Computed values

wurtzite GaN with Lu on 4.17% of the cation sites, stress-free, one quasi-random Ga46Lu2N48 cell by r²SCAN (remark: the same calculation in r2SCAN+rVV10 missed its lab check) → ordinary component of the high-frequency dielectric tensor, E ⊥ c 5.45, out-of-plane optical dielectric constant (parallel to c) 5.60
wurtzite Al$_{0.75}$Sc$_{0.25}$N in which Mg replaces 12.5% of the cations and 4.17% of the N sites are left vacant for charge compensation, relaxed lattice parameters and positions (zero stress), one Al$_{30}$Sc$_{12}$Mg$_6$N$_{46}$ SQS, no configurational averaging by HSE (remark: the same calculation in r2SCAN+rVV10 missed its lab check) → ordinary component of the high-frequency dielectric tensor, E ⊥ c 4.65, out-of-plane optical dielectric constant (parallel to c) 4.87